First-principles data

With HSE06 on r²SCAN geometries, we obtain for an In atom (bonded to 5 O at 2.09 to 2.15 Å) in amorphous InGaO_x (In/Ga = 1/5) (pristine, quenched model 1) (remark: such values missed their lab check, which had only other elements; a learned potential made the glass) a quadrupole coupling C_Q of ¹¹⁵In of 132 MHz.
Calculations on an In atom (bonded to 6 O at 2.14 to 2.30 Å) in amorphous indium gallium zinc oxide with an atomic ratio of In:Ga:Zn = 3:1:1 (pristine, quenched model 2) with HSE06 on r²SCAN geometries (remark: such values missed their lab check, which had only other elements; a learned potential made the glass) yield a quadrupole coupling C_Q of ¹¹⁵In of 170 MHz.
With HSE06 on r²SCAN geometries, we obtain for an In atom (bonded to 5 O; to 6 O without the defect; 2.50 Å from the defect) at an O vacancy (charge 0; the missing O was bonded to 3 In and 1 Ga; nearest metals Ga at 1.8 Å, In at 2.0 Å, In at 2.4 Å, In at 2.5 Å and Ga at 3.5 Å) in amorphous indium gallium zinc oxide with an atomic ratio of In:Ga:Zn = 2:1:2 (remark: such values missed their lab check, which had only other elements; a learned potential made the glass) a quadrupole coupling C_Q of ¹¹⁵In of -197 MHz.
Calculations on an In atom (bonded to 5 O; to 4 O without the defect; 3.22 Å from the defect) at interstitial H (charge -1; as a hydroxyl; nearest metals Zn at 2.4 Å, Ga at 2.5 Å, Zn at 2.6 Å, In at 2.8 Å and In at 3.0 Å) in amorphous indium gallium zinc oxide with an atomic ratio of In:Ga:Zn = 5:1:6 with LAK on r²SCAN geometries (remark: such values missed their lab check, which had only other elements; a learned potential made the glass; it may ionize in a larger cell; metals trap two of the electrons, and in HSE06 such forms are almost never as stable as charge +1) yield a quadrupole coupling C_Q of ¹¹⁵In of 198 MHz.
With HSE06 on r²SCAN geometries, we obtain for an In atom (bonded to 6 O at 2.08 to 2.30 Å) in amorphous In-Ga oxide (In:Ga = 2:1) (defect-free, quenched sample 2) (remark: such values missed their lab check, which had only other elements; a learned potential made the glass; the sign means little, as η is near 1) a quadrupole coupling C_Q of ¹¹⁵In of -166 MHz.
With LAK on r²SCAN geometries, we obtain for an In atom (bonded to 5 O; 3.95 Å from the defect) at interstitial H (charge -1; as H on metal; nearest metals In at 1.7 Å, In at 2.4 Å, In at 3.1 Å, Zn at 3.3 Å and Zn at 3.6 Å) in amorphous indium gallium zinc oxide with an atomic ratio of In:Ga:Zn = 4:2:3 (remark: such values missed their lab check, which had only other elements; a learned potential made the glass; usually not the lowest form at this charge) a quadrupole coupling C_Q of ¹¹⁵In of 176 MHz.
With LAK on r²SCAN geometries, we obtain for an In atom (bonded to 6 O; to 5 O without the defect; 2.57 Å from the defect) at interstitial H (charge -1; as a hydroxyl; nearest metals Ga at 2.4 Å, In at 2.6 Å, In at 2.7 Å, In at 3.2 Å and In at 3.2 Å) in amorphous In-Ga-Zn oxide (In:Ga:Zn = 2:2:1) (remark: such values missed their lab check, which had only other elements; a learned potential made the glass; metals trap two of the electrons, and in HSE06 such forms are almost never as stable as charge +1; includes a lasting rearrangement of the glass) a quadrupole coupling C_Q of ¹¹⁵In of 248 MHz.
Calculations on an In atom (bonded to 6 O at 2.10 to 2.29 Å) in In2O3 in the amorphous phase (pristine, quenched model 1) with r²SCAN with semicore states (remark: such values missed their lab check, which had only other elements; a learned potential made the glass; the sign means little, as η is near 1) yield a quadrupole coupling C_Q of ¹¹⁵In of 165 MHz.